First-principles data

Q: What does r2SCAN+rVV10 give for trigonal ScGe<sub>2</sub>InSe<sub>5</sub> (No. 156) (at the lattice parameters of ScGe<sub>2</sub>BiSe<sub>5</sub>) (remark: without LO-TO splitting)?
A: The highest zone-center phonon frequency is 277 cm⁻¹.